| crystal | space group | case | functional | remark | result |
|---|---|---|---|---|---|
| KGaPH | P3m1 | - | r²SCAN+D4 | - | calculated electronic band gap 2.40 eV |
| YSbV2O8 | P2 | - | AK13 | - | ε∞ (isotropic average) 3.981; polarization-averaged long-wavelength refractive index 1.995 |
| RaPbSO6 | P312 | - | DFT-PBEsol | - | elastic stiffness c33 113.7 GPa; elastic stiffness c44 32.16 GPa; νH 0.338; longitudinal sound speed in the polycrystalline material 4.470 km/s; polycrystalline transverse sound velocity 2.212 km/s; θD from elastic constants 299.1 K |
| CdHg2Cu2Te5 | R3m | - | r²SCAN+SOC | - | calculated electronic band gap 0.00 eV |
| ZnInAlSe4 | I-4 | - | DFT-HSE06 | - | atomic volume 26.3 Å3/atom |
| CrMo2Pd6Zn3 | Cmmm | - | DFT-HSE06 | not the ground state | atomic volume 14.6 Å3/atom |
| In2Ga3NAs4 | R3m | +1% (0001) biaxial strain | DFT-PBEsol | - | atomic volume 22.5 Å3/atom |
| Mg5ZnO6 | R32 | +1% (0001) biaxial strain | DFT-r2SCAN | - | elastic strain energy 1.646 meV per atom; ⟨σ∥⟩ (tension positive) 2.529 GPa |